First-principles data

[ωB97M-V//ωB97X-D3(BJ)] reaction SiClI(g) → SiCl(g) + I(g) (remark: not checked against measurements): bond strength (BDE, 0 K) = 2.92 eV
[B2GP-PLYP-D3(BJ)//ωB97X-D3(BJ)] gas-phase dissociation Fe(CO)3(NMe3) → Fe(CO)3 + NMe3 (remark: not checked against measurements; spin-contaminated): bond strength (BDE, 0 K) = 1.04 eV
[PBE0-D3(BJ)//ωB97X-D3(BJ)] gas-phase fragmentation of C2F5CH=CH2 into CH2CHCF2CF2 and atomic fluorine, parent molecule: 3,3,4,4,4-pentafluoro-1-butene (remark: not checked against measurements): bond strength (BDE, 0 K) = 5.19 eV
[PBE0-D3(BJ)//ωB97X-D3(BJ)] the gas-phase dissociation Ti(NMe2)(OH) → Ti(OH) + NMe2 (remark: not checked against measurements; a ground state's spin is unsure): bond strength (BDE, 0 K) = 3.49 eV
[CCSD(T)//ωB97X-D3(BJ)] FeCl → Fe + Cl (gas phase) (remark: not checked against measurements; a ground state's spin is unsure): bond strength (BDE, 0 K) = 3.45 eV
[B2GP-PLYP-D3(BJ)//ωB97X-D3(BJ)] gas-phase dissociation InBr3(thf) → InBr3 + THF, thf: tetrahydrofuran (remark: not checked against measurements): bond strength (BDE, 0 K) = 1.17 eV
[PBE0-D3(BJ)//ωB97X-D3(BJ)] dissociation of gaseous CoCl(NH2) into CoCl and NH2 (remark: not checked against measurements): bond strength (BDE, 0 K) = 3.38 eV
[ωB97M-V//ωB97X-D3(BJ)] gas-phase dissociation WMe3 → WMe2 + CH3 (remark: not checked against measurements): bond strength (BDE, 0 K) = 3.02 eV
[B2GP-PLYP-D3(BJ)//ωB97X-D3(BJ)] gas-phase dissociation ZnCl(OMe) → ZnCl + OCH3 (remark: not checked against measurements): bond strength (BDE, 0 K) = 3.48 eV
[CCSD(T)//ωB97X-D3(BJ)] dissociation of gaseous InCl3(AsH3) into InCl3 and AsH3 (remark: not checked against measurements): bond strength (BDE, 0 K) = 0.57 eV
[CCSD(T)//ωB97X-D3(BJ)] the gas-phase dissociation ReO(NMe2) → ReO + NMe2 (remark: not checked against measurements; some of this molecule's thresholds have a large triples correction; a ground state's spin is unsure; lacks the spin-orbit correction): bond strength (BDE, 0 K) = 3.90 eV
[ωB97M-V//ωB97X-D3(BJ)] reaction HNC(g) → NH(g) + C(g), parent molecule: hydrogen isocyanide (remark: not checked against measurements): bond strength (BDE, 0 K) = 9.13 eV
[PBE0-D3(BJ)//ωB97X-D3(BJ)] the gas-phase dissociation Ir(NO) → Ir + NO (remark: not checked against measurements; includes a large, rough spin-orbit shift): bond strength (BDE, 0 K) = 2.66 eV
[ωB97M-V//ωB97X-D3(BJ)] gas-phase dissociation Mo(EtCp)2H → Mo(EtCp)H + EtCp (remark: not checked against measurements; a ground state's spin is unsure): bond strength (BDE, 0 K) = 4.99 eV
[CCSD(T)//ωB97X-D3(BJ)] the gas-phase dissociation YOCl → YO + Cl (remark: not checked against measurements): bond strength (BDE, 0 K) = 4.63 eV
[CCSD(T)//ωB97X-D3(BJ)] reaction Nb(O)H3(g) → Nb(O)H2(g) + H(g) (remark: not checked against measurements; some of this molecule's thresholds have a large triples correction): bond strength (BDE, 0 K) = 2.96 eV
[CCSD(T)//ωB97X-D3(BJ)] the gas-phase dissociation PCl2(OiPr) → PCl(OiPr) + Cl (remark: not checked against measurements): bond strength (BDE, 0 K) = 3.55 eV
[PBE0-D3(BJ)//ωB97X-D3(BJ)] reaction WSF3(g) → WSF2(g) + F(g) (remark: not checked against measurements): bond strength (BDE, 0 K) = 4.92 eV
[r2SCAN-D4//ωB97X-D3(BJ)] the gas-phase dissociation NHiPr → MeCH=NH + CH3, parent molecule: isopropylaminyl radical (remark: not checked against measurements): bond strength (BDE, 0 K) = 0.71 eV
[PBE0-D3(BJ)//ωB97X-D3(BJ)] gas-phase dissociation SiMe2(iBu) → SiMe(iBu) + CH3 (remark: not checked against measurements): bond strength (BDE, 0 K) = 2.81 eV
[ωB97M-V//ωB97X-D3(BJ)] reaction SnCl2(OH)2(g) → SnCl(OH)2(g) + Cl(g) (remark: not checked against measurements): bond strength (BDE, 0 K) = 3.66 eV
[PBE0-D3(BJ)//ωB97X-D3(BJ)] reaction VI2(g) → VI(g) + I(g) (remark: not checked against measurements): bond strength (BDE, 0 K) = 3.28 eV
[PBE0-D3(BJ)//ωB97X-D3(BJ)] reaction SiO2(g) → SiO(g) + O(g) (remark: not checked against measurements): bond strength (BDE, 0 K) = 4.29 eV
[PBE0-D3(BJ)//ωB97X-D3(BJ)] gas-phase dissociation Sn(hmds) → Sn + hmds, hmds: bis(trimethylsilyl)amido (remark: not checked against measurements; an atom's spin-orbit lowering may be too small): bond strength (BDE, 0 K) = 3.18 eV
[ωB97M-V//ωB97X-D3(BJ)] the gas-phase dissociation SnMe2(OH) → SnMe(OH) + CH3 (remark: not checked against measurements): bond strength (BDE, 0 K) = 1.27 eV
[r2SCAN-D4//ωB97X-D3(BJ)] gas-phase dissociation SiHMeCl → SiMeCl + H (remark: not checked against measurements): bond strength (BDE, 0 K) = 2.66 eV
[B2GP-PLYP-D3(BJ)//ωB97X-D3(BJ)] the gas-phase dissociation InMe2(OPh) → InMe2 + OPh (remark: not checked against measurements; spin-contaminated): bond strength (BDE, 0 K) = 3.10 eV
[r2SCAN-D4//ωB97X-D3(BJ)] gas-phase dissociation tBu-dad → (CH3)3CNCHCNC(CH3)3 + H, parent molecule: 1,4-di-tert-butyl-1,4-diazabutadiene (remark: not checked against measurements): bond strength (BDE, 0 K) = 3.71 eV
[PBE0-D3(BJ)//ωB97X-D3(BJ)] the gas-phase dissociation MoOBr3 → MoOBr2 + Br (remark: not checked against measurements): bond strength (BDE, 0 K) = 2.78 eV
[CCSD(T)//ωB97X-D3(BJ)] reaction OsF4(g) → OsF3(g) + F(g) (remark: not checked against measurements; a ground state's spin is unsure): bond strength (BDE, 0 K) = 4.31 eV
[r2SCAN-D4//ωB97X-D3(BJ)] gas-phase dissociation Zr(OiPr)3 → Zr(OiPr)2 + OiPr (remark: not checked against measurements; a ground state's spin is unsure): bond strength (BDE, 0 K) = 5.13 eV
[B2GP-PLYP-D3(BJ)//ωB97X-D3(BJ)] gas-phase dissociation BMe(OH) → BMe + OH (remark: not checked against measurements): bond strength (BDE, 0 K) = 5.24 eV